Calculated properties

r2SCAN+rVV10 predicts that the etch step *IrCl2 + *Cl → IrCl3(g) (the Ir is an adatom, and takes Cl from the terrace) on Cl-covered Ir(111) (5.9 Cl atoms per nm² on the terrace) (1.02 nm² cell) has an Ir-Cl separation at the saddle point (bond formed in the reaction) of 3.01 Å, an Ir-Cl distance at the transition state, a bond that the reaction breaks, shorter of two of 2.79 Å, an Ir-Cl distance at the transition state, a bond that the reaction breaks, longer of two of 3.00 Å and a lower bound on ν‡, the imaginary frequency at the saddle point of 122 cm⁻¹.